DFT results

| Crystal | System | Method | Remark | Nuclear quadrupole coupling constant C_Q of ¹⁷O [MHz] | Asymmetry parameter η of the electric field gradient tensor |
|---|---|---|---|---|---|
| amorphous InGaZnO4 with a low mass density of 4.75 g cm⁻³ | O atom (bonded to 2 In and 2 Zn at 1.90 to 2.20 Å), quenched structure 3, no defects | DFT-r2SCAN | such values missed their lab check; a learned potential made the glass | 1.42 | 0.76 |